Computed values

[DFT (r2SCAN)] Al7BN8 (space group Cm, #8), Ge(Al) center, alloy with ordered site occupancy, 4b crystallographic site with 4 adjacent nitrogen atoms, 1.88 Å away on average (remark: a lower state may be missing): unpaired-spin count for q = +1 = 0.0, unpaired-spin count for q = -1 = 0.0
[DFT (r2SCAN)] zinc-blende GeSi, C(i) center (remark: the spin is unsure; a lower state may be missing): unpaired-spin count for q = +1 = 1, unpaired-spin count for q = 0 = 0.0, unpaired-spin count for q = -1 = 1, C local moment for q = +1 (PAW sphere) = 0.35 μB, C local moment for q = -1 (PAW sphere) = 0.03 μB
[DFT (r2SCAN)] paratellurite (TeO2), C(i) center (remark: a lower state may be missing; the spin is unsure): unpaired-spin count for q = -2 = 0.0
[DFT (r2SCAN)] GaAs, Ca(Ga) center (remark: a lower state may be missing): unpaired-spin count for q = 0 = 1, unpaired-spin count for q = -1 = 0.0, Ca local moment for q = 0 (PAW sphere) = 0.04 μB
[DFT (r2SCAN)] zinc-blende BP, W(i) center (remark: the spin is unsure; a lower state may be missing): unpaired-spin count for q = +2 = 0.0, unpaired-spin count for q = +1 = 1, unpaired-spin count for q = 0 = 0.0, W local moment for q = +1 (PAW sphere) = 0.30 μB
[DFT (r2SCAN)] cubic Y2O3 (space group Ia-3), Pt on Y's site, on the 24d site with 6 O neighbours at a mean 2.28 Å (remark: the spin is unsure): unpaired-spin count for q = +3 = 2, unpaired-spin count for q = +2 = 1, unpaired-spin count for q = +1 = 0.0, unpaired-spin count for q = 0 = 1, unpaired-spin count for q = -1 = 0.0, unpaired-spin count for q = -3 = 0.0
[DFT (r2SCAN)] GaP, W(Ga) center (remark: the spin is unsure): unpaired-spin count for q = +1 = 2, unpaired-spin count for q = 0 = 1, unpaired-spin count for q = -1 = 0.0, W local moment for q = +1 (PAW sphere) = 1.48 μB, W local moment for q = 0 (PAW sphere) = 0.74 μB
[DFT (r2SCAN)] CuAu-ordered AlGaAs2, Ge(As) center, ordered alloy: unpaired-spin count for q = 0 = 1, unpaired-spin count for q = -1 = 0.0, Ge local moment for q = 0 (PAW sphere) = 0.09 μB
[DFT (r2SCAN)] rutile TiO2 (space group P42/mnm), H on O's site: unpaired-spin count for q = +1 = 0.0, unpaired-spin count for q = 0 = 1
[DFT (r2SCAN)] beta-Ga2O3 (space group C2/m), Li on Ga's site, on the 4i site with 4 O neighbours at a mean 1.85 Å (remark: a lower state may be missing; the spin is unsure): unpaired-spin count for q = -1 = 1, unpaired-spin count for q = -2 = 0.0
[DFT (r2SCAN)] GeSi3 (space group P-4m2, #115), Mn(i) center, ordered alloy (remark: a lower state may be missing): unpaired-spin count for q = +2 = 5, unpaired-spin count for q = +1 = 4, unpaired-spin count for q = 0 = 3, Mn local moment for q = +2 (PAW sphere) = 3.87 μB, Mn local moment for q = +1 (PAW sphere) = 3.45 μB, Mn local moment for q = 0 (PAW sphere) = 3.06 μB
[DFT (r2SCAN)] tetragonal ZrO2, Li(i) center (remark: a lower state may be missing): unpaired-spin count for q = +1 = 0.0, unpaired-spin count for q = 0 = 1
[DFT (r2SCAN)] quartz-type GeO2, Ru(Ge) center (remark: the spin is unsure): unpaired-spin count for q = +3 = 1, unpaired-spin count for q = +2 = 2, unpaired-spin count for q = +1 = 1, unpaired-spin count for q = -1 = 1, unpaired-spin count for q = -2 = 2, Ru local moment for q = +3 (PAW sphere) = 0.45 μB
[r²SCAN+rVV10] ZnTe (space group F-43m), Ta on Zn's site (remark: the spin is unsure): unpaired-spin count for q = +2 = 1, unpaired-spin count for q = +1 = 2, unpaired-spin count for q = 0 = 3, unpaired-spin count for q = -1 = 2, Ta local moment for q = +2 (PAW sphere) = 0.71 μB, Ta local moment for q = +1 (PAW sphere) = 1.29 μB
[r²SCAN+rVV10] h-BN, Zn on B's site (remark: the spin is unsure): unpaired-spin count for q = +1 = 2, unpaired-spin count for q = 0 = 1, unpaired-spin count for q = -1 = 0.0
[DFT (r2SCAN)] wurtzite BeO (space group P63mc), Zn on Be's site: unpaired-spin count for q = +1 = 1, unpaired-spin count for q = 0 = 0.0, unpaired-spin count for q = -2 = 0.0
[DFT (r2SCAN)] B-Ta2O5 (space group C2/c), Ru on Ta's site (remark: the spin is unsure): unpaired-spin count for q = +3 = 0.0, unpaired-spin count for q = +2 = 1, unpaired-spin count for q = +1 = 2, unpaired-spin count for q = 0 = 3, unpaired-spin count for q = -1 = 2, unpaired-spin count for q = -2 = 1
[DFT (r2SCAN)] alpha-quartz SiO2 (space group P3221, #154), Ag(Si) center (remark: the spin is unsure): unpaired-spin count for q = +2 = 3, unpaired-spin count for q = 0 = 1, unpaired-spin count for q = -1 = 0.0, unpaired-spin count for q = -2 = 1, unpaired-spin count for q = -3 = 0.0, Ag local moment for q = +2 (PAW sphere) = 0.44 μB
[DFT (r2SCAN)] GaN, Pd(i) center (remark: the spin is unsure; a lower state may be missing): unpaired-spin count for q = +3 = 1, unpaired-spin count for q = +2 = 2, unpaired-spin count for q = +1 = 1, unpaired-spin count for q = 0 = 0.0, Pd local moment for q = +3 (PAW sphere) = 0.41 μB, Pd local moment for q = +2 (PAW sphere) = 0.87 μB
[DFT (r2SCAN)] Si, Mo(Si) center (remark: the spin is unsure): unpaired-spin count for q = 0 = 2, unpaired-spin count for q = -1 = 1, Mo local moment for q = 0 (PAW sphere) = 1.66 μB, Mo local moment for q = -1 (PAW sphere) = 0.85 μB
[DFT (r2SCAN)] rutile MgF2, Cl(i) center (remark: the spin is unsure; a lower state may be missing): unpaired-spin count for q = +1 = 0.0, unpaired-spin count for q = -1 = 0.0
[DFT (r2SCAN)] c-In2O3, Fe(i) center (remark: a lower state may be missing): unpaired-spin count for q = +4 = 4, unpaired-spin count for q = +3 = 5, unpaired-spin count for q = +2 = 4, Fe local moment for q = +4 (PAW sphere) = 3.28 μB, Fe local moment for q = +3 (PAW sphere) = 3.97 μB, Fe local moment for q = +2 (PAW sphere) = 3.53 μB
[r²SCAN+rVV10] wurtzite CdS (space group P63mc, #186), Mo(Cd) center (remark: the spin is unsure): unpaired-spin count for q = +2 = 2, unpaired-spin count for q = +1 = 3, Mo local moment for q = +2 (PAW sphere) = 1.57 μB, Mo local moment for q = +1 (PAW sphere) = 2.29 μB
[DFT (r2SCAN)] Al7ScN8 (space group Cm, #8), C(Sc) center, ordered alloy: unpaired-spin count for q = +1 = 0.0, unpaired-spin count for q = 0 = 1, unpaired-spin count for q = -1 = 0.0, C local moment for q = 0 (PAW sphere) = 0.45 μB
[DFT (r2SCAN)] trigonal YOF, Ru(i) center (remark: the spin is unsure; a lower state may be missing): unpaired-spin count for q = -2 = 0.0, Ru local moment for q = +5 (PAW sphere) = 1.97 μB, Ru local moment for q = +4 (PAW sphere) = 1.48 μB, Ru local moment for q = +3 (PAW sphere) = 0.90 μB, Ru local moment for q = +1 (PAW sphere) = 0.83 μB, Ru local moment for q = 0 (PAW sphere) = 1.73 μB
[DFT (r2SCAN)] wurtzite AlN (space group P63mc), interstitial Ni (remark: a lower state may be missing): unpaired-spin count for q = +2 = 2, unpaired-spin count for q = +1 = 1, unpaired-spin count for q = 0 = 0.0, unpaired-spin count for q = -2 = 0.0, Ni local moment for q = +2 (PAW sphere) = 1.37 μB, Ni local moment for q = +1 (PAW sphere) = 0.78 μB
[DFT (r2SCAN)] GaAl7N8 (space group Cm), As on Al's site, an ordered alloy, on the 2a site with 4 N neighbours at a mean 1.90 Å: unpaired-spin count for q = +2 = 0.0, unpaired-spin count for q = 0 = 0.0, unpaired-spin count for q = -1 = 1, unpaired-spin count for q = -2 = 0.0, As local moment for q = -1 (PAW sphere) = 0.28 μB
[DFT (r2SCAN)] YAG (Y3Al5O12) (space group Ia-3d), Mg on Al's site, on the 16a site with 6 O neighbours at a mean 1.92 Å: unpaired-spin count for q = +1 = 0.0, unpaired-spin count for q = 0 = 1, unpaired-spin count for q = -1 = 0.0
[DFT (r2SCAN)] tetragonal TiBaO3 (space group P4mm, #99), Si(Ba) center (remark: the perfect host is probably unstable at 0 K): unpaired-spin count for q = +2 = 0.0, unpaired-spin count for q = +1 = 1, unpaired-spin count for q = 0 = 0.0, Si local moment for q = +1 (PAW sphere) = 0.29 μB
[r²SCAN+rVV10] 3R-MoS2, Hf(Mo) center (remark: the spin is unsure): unpaired-spin count for q = -1 = 1, unpaired-spin count for q = -2 = 0.0, Hf local moment for q = -1 (PAW sphere) = 0.06 μB
[DFT (r2SCAN)] beta-Si3N4, Ce(Si) center (remark: the spin is unsure): unpaired-spin count for q = +1 = 1, unpaired-spin count for q = 0 = 0.0, unpaired-spin count for q = -1 = 1, unpaired-spin count for q = -2 = 2, Ce local moment for q = +1 (PAW sphere) = 0.00 μB, Ce local moment for q = -1 (PAW sphere) = 0.90 μB
[DFT (r2SCAN)] rhombohedral NbLiO3 (space group R3c, #161), Cu(Li) center (remark: the spin is unsure): unpaired-spin count for q = +4 = 0.0, unpaired-spin count for q = +3 = 1, unpaired-spin count for q = +2 = 2, unpaired-spin count for q = +1 = 1, unpaired-spin count for q = 0 = 0.0, Cu local moment for q = +3 (PAW sphere) = 0.44 μB